Computed values

[r²SCAN] Cl at the Σ17(410)[001] STGB in fcc Cu, one solute atom per 0.79 nm² (remark: not checked against measurements): surface segregation energy from a substitutional site in bulk Cu, solute left at its as-cleaved site (negative if bound) = -4.13 eV
[HISS] missing O atom near the interface of amorphous SiO2 with amorphous InGaZnO4, 5.9 Å into the amorphous SiO2 from interface 2, total charge 0, reaction: Si-Si + a free H atom → Si• + H-Si, or a bridge of H (remark: one path at one site in one model; not checked against measurements): energy of the initial state relative to the neutral site alone and a free H atom = 0.03 eV, energy of the transition state relative to the neutral site alone and a free H atom = 0.10 eV
[HSE06 on r²SCAN geometries] InAs (F-43m) at 6.25% Ge occupancy of the As site (1.1×10²¹ Ge atoms per cm³), periodic array of neutral dopants, at the undoped r2SCAN+rVV10 lattice, no spin-orbit coupling (remark: not checked against measurements): ratio of doped to pristine band group velocity at the Fermi level, with supercell folding corrected for = 1.05, spectral weight of the band crossing EF after unfolding = 76 %, Ge character of the band at the Fermi surface = 13 %, wavefunction weight of the undoped band on the replaced atom at kF = 4.6 %
[r²SCAN] theta-aluminium oxide, Si–vacancy pair moving on the Al sublattice, path: the lowest for long-range travel along one line, charge -2 (remark: a rival form or path lies close; it may have changed its form; not checked against measurements): diffusion barrier at -2% equibiaxial strain in the (001) plane = 3.436 eV
[r²SCAN+rVV10] clean TiN(100), W(CO)6 adsorbed on a full inhibitor layer of butanethiol (bound by BuSH → C4H9S* + ½ H2; 5.6 per nm²), less one molecule per cell,, 1.78 nm² cell (remark: a structure isn't fully relaxed; the reference layer relaxed to a lower form): closest O···H contact, O of the molecule to H of an inhibitor = 2.45 Å, precursor W height relative to the top of the undisturbed layer (highest heavy atom) = 2.4 Å, net charge of the adsorbed molecule by Bader charge analysis = -0.03 e
[r²SCAN+rVV10] AsEt3 adsorbed on α-cristobalite SiO2(101) with 4.9 single silanols per nm², coverage 0.61 per nm², intact: minimum nonbonded As(ads)···H(surf) distance = 2.32 Å, largest change in As–C bond distance upon adsorption = -0.016 Å
[LAK on r²SCAN geometries] a-In–Ga–Zn–O with cation ratio In:Ga:Zn = 1:1:2, Zn atom (bonded to 5 O; 2.61 Å from the defect) at interstitial H (charge -1; as a hydroxyl; nearest metals In at 2.5 Å, In at 2.6 Å, Zn at 2.6 Å, Zn at 2.8 Å and In at 2.9 Å) (remark: such values missed their lab check; a learned potential made the glass; metals trap two of the electrons, and in HSE06 such forms are almost never as stable as charge +1): electric quadrupole interaction constant C_Q(⁶⁷Zn) = 15.2 MHz
[optB88-vdW//rev-vdW-DF2] CH3CH2CH2CH3 adsorbed on the Si-terminated NbSi2(10-12) surface (remark: the same calculation in rev-vdW-DF2 missed its lab check): Ead (negative = bound) = -0.49 eV, energy of formation from CH4(g) and H2(g) = 1.47 eV